DFT results

Hf2RuIr in Fm-3m
functional: r2SCAN
density: 15.73 g/cm³
energy above competing phases: 62 meV/atom
cohesive energy: 7.43 eV/atom
states at Fermi level: 0.53 per eV per atom

CaAu4Bi in F-43m
functional: r2SCAN
density: 13.49 g/cm³
energy above competing phases: 7 meV/atom
cohesive energy: 3.44 eV/atom
states at Fermi level: 0.37 per eV per atom

ordered MoI1.5Cl1.5 in Cc
functional: r2SCAN
density: 4.41 g/cm³
energy above competing phases: 45 meV/atom
cohesive energy: 3.13 eV/atom

delta-Pd2Al3 in P-3m1
functional: r2SCAN
density: 6.14 g/cm³
energy above competing phases: -43 meV/atom
cohesive energy: 4.60 eV/atom
states at Fermi level: 0.22 per eV per atom
measured: density 6.132 g/cm³ (X-ray)

RbLaSe4 in P4/nbm
functional: PBE
density: 4.82 g/cm³
energy above competing phases: 8 meV/atom
cohesive energy: 3.80 eV/atom

TlOBr in R-3m
functional: vdW-DF3-opt2
density: 8.01 g/cm³
energy above competing phases: 22 meV/atom

CaThF6 in P-6
functional: r2SCAN
density: 5.41 g/cm³
cohesive energy: 6.02 eV/atom

Cs2LiVI6 in P-3m1
functional: r2SCAN+rVV10
density: 4.70 g/cm³
energy above competing phases: -6 meV/atom
cohesive energy: 2.99 eV/atom

Bi2O3 in P21/m
functional: r2SCAN+rVV10
density: 9.70 g/cm³
cohesive energy: 4.03 eV/atom
measured: Bi2O3 (P21/c): cohesive energy 1735.6 kJ/mol (298 K, enthalpy of atomisation at 298.15 K); Bi2O3 (bismite, P21/c): density 9 g/cm³

Sm4Mg13Ni4Cd3 in Immm
functional: r2SCAN
density: 4.83 g/cm³
energy above competing phases: 37 meV/atom
states at Fermi level: 0.57 per eV per atom

Ba2SmReO6 in Fm-3m
functional: PBE
density: 7.56 g/cm³
energy above competing phases: 9 meV/atom
states at Fermi level: 0.38 per eV per atom

stannite-type CuZn2InSe4
functional: r2SCAN+rVV10
density: 5.57 g/cm³
cohesive energy: 3.30 eV/atom